First-principles data

crystal; symmetry; system; theory; remark; result
Co2P2O7; P21/c; (010) surface, 9.7 Å film; HSE06; not the ground state; ionization potential 7.70 eV
(001) monoclinic MgBa₂O₃ surface; C2/c, #15; 18.7 Å film; r²SCAN; -; γ_surf 0.78 J m-2
orthorhombic Pb₄Ca₂TeSe₃S₂; Pmm2, #25; -; r2SCAN-L; -; "optical absorption threshold at 10 per micron 1.977 eV; R(589 nm) 39.33 %; index of refraction at 589 nm 4.263; extinction coefficient at 589 nm 0.637; index of refraction at 193 nm 0.953; extinction coefficient at 193 nm 1.957"
Te4O9; R-3; -; LDA; -; "calculated largest spacing between adjacent energy levels near the Fermi level 2.322 eV; calculated HOMO-LUMO gap 2.322 eV"
(110) cubic Ga₆CrLa₂ surface; Fm3̄m, #225; 12.6 Å film; r²SCAN; not the ground state; work function 4.01 eV
(010) monoclinic LaBa₃O₄ surface; C2/m, #12; 9.4 Å film; r2SCAN+D3(BJ)-ATM; -; γ_surf 0.98 J m-2
tetragonal ordered RhGa₀.₂₅Al₀.₇₅; P4/mmm, #123; ruthenium substituting for rhodium, 1 in 16; r²SCAN; -; "a-axis lattice constant 4.217 Å; cell length c 5.965 Å; ⟨d_NN⟩ (dopant site, 8-fold coordination) 2.563 Å; ΔV/V (per-atom volumes) -0.104 %"
trigonal Ru₃Sr₆O₁₄; P3, #143; osmium substituting for ruthenium (site 2 of 3), 1 in 6; r2SCAN+D3(BJ); not the ground state; "density of states within about 0.4 eV of the Fermi energy 0.193 states/eV per atom; spin polarization around the Fermi energy -94.18 %; total magnetic moment per cell 12 Bohr magnetons; largest on-site spin moment 1.743 Bohr magnetons"
Ge2As2Te5; P-3m1; Ir substituting for Ge, 1 in 8; LAK; doubtful: the moment doesn't fit the electron count, so bands are partly filled on this k-mesh; "total magnetic moment per cell 0.556 Bohr magnetons; largest on-site spin moment 0.055 Bohr magnetons"
(010) monoclinic Cu₂I₃ surface; Cc, #9; 6.1 Å film; r2SCAN+SOC; doubtful: it includes the strain energy of another functional's geometry; γ_surf 0.15 J m-2
monoclinic BiLuO₄; P2/c, #13; -; GGA-PBEsol; -; V/N 12.5 Å3/atom
orthorhombic TiAgScS₄; Imma, #74; gallium substituting for titanium, 1 in 4; HSE06; -; ΔE_sub 3.78 eV